Sc6Rh7Al16 (#225) | r2SCAN | ħω_p: 2.2 eV | vF,rms: 0.28 ×10⁶ m/s | Fermi-level density of states g(EF) summed over spin: 0.36 per eV per atom | electron-phonon interaction constant λel-ph: 0.39 | transport electron-phonon coupling constant: 0.39 | phonon energy ħω where cumulative λtr(ω) reaches λtr/2: 15 meV
TaV2 Laves phase (#227) | PBEsol+SOC | ħω_p: 3.3 eV | vF,rms: 0.20 ×10⁶ m/s | electron–phonon coupling-weighted log-average phonon energy ħω_log: 21 meV | λ-weighted rms phonon frequency √⟨ω²⟩: 25 meV | λ⟨ω²⟩: 420 meV² | median phonon energy weighted by α²F(ω)/ω: 26 meV
Sc4Se3S (Cmmm) | r2SCAN | ħω_p: 3.6 eV | vF,rms: 0.44 ×10⁶ m/s | Fermi-level density of states g(EF) summed over spin: 0.50 per eV per atom | electron-phonon interaction constant λel-ph: 0.56 | transport electron-phonon coupling constant: 0.71 | phonon energy ħω where cumulative λtr(ω) reaches λtr/2: 14 meV
YAuSn (P63mc) | PBEsol+SOC | ħω_p: 1.7 eV | vF,rms: 0.40 ×10⁶ m/s | Fermi-level density of states g(EF) summed over spin: 0.16 per eV per atom | electron-phonon interaction constant λel-ph: 0.11 | transport electron-phonon coupling constant: 0.13 | phonon energy ħω where cumulative λtr(ω) reaches λtr/2: 9.8 meV
Hf (P63/mmc) | PBEsol+SOC | ħω_p: 4.4 eV | vF,rms: 0.37 ×10⁶ m/s | Fermi-level density of states g(EF) summed over spin: 1.19 per eV per atom | electron-phonon interaction constant λel-ph: 0.89 | transport electron-phonon coupling constant: 0.94 | phonon energy ħω where cumulative λtr(ω) reaches λtr/2: 11 meV; vs lab value: Hf (hcp, P63/mmc): electron–phonon coupling constant = 0.41 (by McMillan's formula, from Tc and Debye temperature with mu* = 0.17)
Hf4AlAs (#97) | r2SCAN | ħω_p: 2.9 eV | vF,rms: 0.44 ×10⁶ m/s | Fermi-level density of states g(EF) summed over spin: 0.31 per eV per atom | electron-phonon interaction constant λel-ph: 0.23 | transport electron-phonon coupling constant: 0.23 | phonon energy ħω where cumulative λtr(ω) reaches λtr/2: 13 meV
Heusler Ru2TiGa (Fm-3m) | r2SCAN | ħω_p: 4.6 eV | vF,rms: 0.38 ×10⁶ m/s | Fermi-level density of states g(EF) summed over spin: 0.78 per eV per atom | electron-phonon interaction constant λel-ph: 0.49 | transport electron-phonon coupling constant: 0.48 | phonon energy ħω where cumulative λtr(ω) reaches λtr/2: 20 meV
ordered Ta0.5Nb0.5C (#123) | r2SCAN | ħω_p: 7.9 eV | vF,rms: 0.91 ×10⁶ m/s | Fermi-level density of states g(EF) summed over spin: 0.33 per eV per atom | electron-phonon interaction constant λel-ph: 0.98 | transport electron-phonon coupling constant: 1.32 | phonon energy ħω where cumulative λtr(ω) reaches λtr/2: 17 meV